Simulation summary

According to r2SCAN meta-GGA, MgCuAl2(0 1 0) (Cmcm, no. 63) has a surface formation energy of 1.15 J/m^2.
According to HSE06 hybrid DFT, CuMgSi2O6 (P2_1/c, no. 14) has a calculated direct gap Eg^dir of 4.08 eV.
At the r2SCAN+rVV10 level, Cu2ReCl6 (P2_1/c, no. 14) shows an incompressibility of 16 GPa.
At the r2SCAN+U level, the (201) surface of Ti7O9 (C2/m) (on: cation) shows an adsorption energy for CO bound to a cationic metal or metalloid centre of -1.40 eV.
At the r2SCAN meta-GGA level, the (01-15) surface of Ba2Gd5Sb3Te4 (R-3m) shows a surface formation energy of 0.72 J/m^2.
At the r2SCAN meta-GGA level, Sm2GeSb(0 1 0) (Cmcm, no. 63) shows an electron work function of 4.26 eV.
At the r2SCAN meta-GGA level, MgFe2O4(0 1 0) (P2/c, no. 13) shows a surface formation energy of 1.72 J/m^2.
According to HSE06 hybrid DFT, Ca2Si3O8 (P-1, no. 2) has a net magnetization of 0.00 μB/atom.
At the r2SCAN meta-GGA level, the (10-10) surface of YHfPd6 (P63/mmc) shows a surface formation energy of 1.77 J/m^2.
At the r2SCAN meta-GGA level, ZrIr2Zn (P4/mmm, no. 123) shows a formation energy from the elements of -0.73 eV per atom.
According to r2SCAN meta-GGA, BaCuMgInSe4 (I-4, no. 82) has a net magnetization of 0.00 μB/atom.
At the r2SCAN meta-GGA level, Ni7Si (Fm-3m) shows an average energy of a set of vacancies of 1.46 eV.